Simulation summary

| crystal | system | functional | remark | shortest bond from adsorbate C to surface Ru [Å] | longest C-C bond length within the adsorbate [Å] |
|---|---|---|---|---|---|
| cyclo[CH2CHCHCHCHCH] adsorbed on Ru(0001) precovered with 9.8 O per nm² | 1.02 nm² cell | rev-vdW-DF2 | an adsorbed state may be short-lived | 2.21 | 1.51 |